{"formula": "the reaction Ru(dmpd)* + H* → Ru* + Hdmpd* on Ru(10-15)", "case": "Hdmpd: 2,4-dimethyl-1,3-pentadiene, dmpd: 2,4-dimethylpentadienyl", "xc": "harmonic transition-state theory on r²SCAN+rVV10//rev-vdW-DF2", "remark": "the same calculation in rev-vdW-DF2 missed its lab check on barriers; the saddle is only one stage's, and another may be higher; DFT didn't follow the whole path", "log10 of the forward rate constant in s⁻¹ at 200 °C, per site at unit coverages": -2.6, "log10 of the forward rate constant in s⁻¹ at 300 °C, per site at unit coverages": 0.1, "log10 of the forward rate constant in s⁻¹ at 400 °C, per site at unit coverages": 1.9, "log10 of the site-normalized backward rate constant in s⁻¹ at unit coverages, 300 °C": 4.7}
{"formula": "MoO(CH3)Cl2 + H → MoOCl2 + CH4 reaction with all species adsorbed on Mo(110)", "xc": "harmonic transition-state theory on RPBE//rev-vdW-DF2", "remark": "a bond is so stretched that an adsorbate may be little more than its pieces; a lower path, on which other bonds change too, may exist; the barrier may be far too high, as the path may not begin at the reactant's lowest pose; further bonds break past the saddle", "log10 of the forward rate constant in s⁻¹ at 200 °C, per site at unit coverages": -5.0, "log10 of the forward rate constant in s⁻¹ at 300 °C, per site at unit coverages": -1.9, "log10 of the forward rate constant in s⁻¹ at 400 °C, per site at unit coverages": 0.4}